Computed values

substitutional Ti on the Rh site 0.8 Å below the Si-terminated (011) surface of MnP-type RhSi, b < a < c setting by rev-vdW-DF2 (remark: this method missed its lab check on pure metals) -> substitution energy of Ti for Rh relative to bulk Ti and bulk Rh 1.06 eV, E_seg (vs. equivalent site 3.3 Å deep, negative when this site is preferred) 0.26 eV
tantalum (space group P4_2/mnm), Cu_Ta center, most favorable crystallographically distinct site by optB86b-vdW on r2SCAN geometries (remark: not checked against measurements) -> E_sol(Cu) vs. bulk Cu 0.20 eV
the gas-phase dissociative electron attachment e⁻ + RuH → Ru⁻ + H by PBE0-D3(BJ)//ωB97X-D3(BJ) (remark: not checked against measurements; an atom's spin-orbit lowering may be too small) -> thermochemical threshold Eth(0 K) 1.78 eV
6-layer stack of BN in Ab Bc Ca Ab Bc Ca stacking, stacking written from the bottom layer up, anion sites capitalized by HSE06 on r2SCAN+rVV10 geometries (remark: not checked against measurements) -> site-averaged electrostatic potential difference φ_2 − φ_1 (layers indexed bottom to top) 134.6 mV, site-averaged electrostatic potential difference φ_3 − φ_2 (layers indexed bottom to top) 119.5 mV, site-averaged electrostatic potential difference φ_4 − φ_3 (layers indexed bottom to top) 118.2 mV, site-averaged electrostatic potential difference φ_5 − φ_4 (layers indexed bottom to top) 116.9 mV, site-averaged electrostatic potential difference φ_6 − φ_5 (layers indexed bottom to top) 90.6 mV
low-density amorphous InGaZnO4 (5.53 g/cm³), O atom (bonded to 2 In and 1 Zn; 3.80 Å from the defect) at an O vacancy holding two H (charge +2; as one H on metal and a hydroxyl; the missing O was bonded to 2 In and 2 Zn; nearest metals In at 1.9 Å, In at 2.1 Å, Zn at 2.4 Å, Zn at 3.1 Å and Ga at 3.6 Å) by HSE06 on r2SCAN geometries (remark: such values missed their lab check; a learned potential made the glass; the sign means little, as η is near 1) -> oxygen-17 quadrupolar coupling C_Q 3.60 MHz
5-layer stack of WSe2 in AbA BcB CbC BcB AbA stacking, stacking written from the bottom layer up, anion sites capitalized by DFT-LDA (remark: not checked against measurements) -> interlayer distance between the facing atomic planes of layers 1 and 2 from the bottom 3.080 Å, interlayer distance between the facing atomic planes of layers 2 and 3 from the bottom 3.072 Å, interlayer distance between the facing atomic planes of layers 3 and 4 from the bottom 3.072 Å, interlayer distance between the facing atomic planes of layers 4 and 5 from the bottom 3.080 Å
amorphous HfO2 with 6.7 F per nm², band of the antisymmetric Hf-F stretch of F bonded to two Hf (mixed with the skeletal bend at Hf bonded to five F and O; one mode per cell), 1.2 nm² cell by GGA-PBEsol (remark: not checked against measurements; one small patch, and a learned potential made the glass) -> absolute IR intensity A per cell (E-field perpendicular to the surface) 2.5 km/mol
wurtzite zinc oxide (space group P6_3mc), S_O-V_Zn complex, in the q = -2 charge state by r²SCAN (remark: such values missed their lab check) -> initial-state contribution to the O 1s XPS binding-energy shift from the pristine crystal, averaged over 2 atoms 2.6 Å from the defect centre -1.90 eV, O 1s binding energy shift relative to defect-free bulk in the initial-state approximation (single atom 2.8 Å from the defect centre) -1.73 eV, O 1s binding energy shift relative to defect-free bulk in the initial-state approximation (single atom 5.0 Å from the defect centre) -0.96 eV